Calculated properties

| Formula | Case | Theory | Remark | Molecular desorption activation energy from the local Arrhenius slope at 250 °C [eV] | log10 k_des (k_des in s⁻¹) for desorption of the intact molecule at 150 °C | log10 k_des (k_des in s⁻¹) for desorption of the intact molecule at 250 °C | log10 k_des (k_des in s⁻¹) for desorption of the intact molecule at 350 °C | log10 k_des (k_des in s⁻¹) for desorption of the intact molecule at 450 °C |
|---|---|---|---|---|---|---|---|---|
| amorphous Al2O3 with 7.2 OH per 100 Å² of surface | bis(cyclopentadienyl)ruthenium adsorbed, 1.11 nm² cell | transition-state theory on HSE06-D3(BJ)//r²SCAN+rVV10 | not checked against measurements; one patch of a glass that a learned potential made; the slab has a lower form | 0.88 | 5.9 | 7.9 | 9.3 | 10.2 |